At the HSE06 on r²SCAN geometries level, a Zn atom (bonded to 4 O; 3.17 Å from the defect) at interstitial H (charge -1; as H on metal; nearest metals Zn at 1.8 Å, In at 1.8 Å, Zn at 3.2 Å, Ga at 3.4 Å and Ga at 3.7 Å) in amorphous mixed oxide of indium, gallium and zinc in the atomic proportions 4:1:1 (remark: such values missed their lab check; a learned potential made the glass; usually not the lowest form at this charge; includes a lasting rearrangement of the glass) shows an electric quadrupole interaction constant C_Q(⁶⁷Zn) of -30.0 MHz.
According to HSE06 on r²SCAN geometries, a Zn atom (bonded to 4 O; 2.32 Å from the defect) at an O vacancy (charge +2; the missing O was bonded to 1 In, 1 Ga and 1 Zn; nearest metals Zn at 2.3 Å, In at 2.4 Å, Ga at 2.6 Å, In at 3.0 Å and In at 3.2 Å) in amorphous mixed oxide of indium, gallium and zinc in the atomic proportions 2:3:1 (remark: such values missed their lab check; a learned potential made the glass; includes a lasting rearrangement of the glass; the sign means little, as η is near 1) has an electric quadrupole interaction constant C_Q(⁶⁷Zn) of 15.5 MHz.